Formula  Space group  Method  Minimum distance from Nb to any other atom [Å]
fergusonite YNbO4  C2/c  r²SCAN  1.855